Co3Ni2Pt in C2/m was studied in r²SCAN, where its maximum local magnetic moment equals 2.03 Bohr magnetons, its volume magnetization μ_0M equals 1.25 T, its magnitude of the spin polarisation of the Fermi-level density of states equals 70 % and its ferromagnetic stabilization energy relative to the lowest competing magnetic order equals 106 meV per magnetic atom.